Computed values

Formula  System  Functional  Remark  Quadrupole interaction constant C_Q of the ⁷¹Ga nucleus [MHz]  Electric-field-gradient (EFG) asymmetry η
a-InGaZnO4  Ga atom (neighbours O at 1.81, 1.85 and 1.89 Å; H at 1.60 Å; nearest metal Ga at 3.18 Å; 1.6 Å from the defect) at an O vacancy holding two H (charge +2; as one H on metal and a hydroxyl; the missing O was bonded to 1 In, 1 Ga and 1 Zn; nearest metals Ga at 1.8 Å, In at 2.4 Å, Zn at 2.5 Å, Zn at 3.0 Å and Ga at 3.6 Å)  LAK on r2SCAN geometries  such values missed their lab check; a learned potential made the glass  12.9  0.52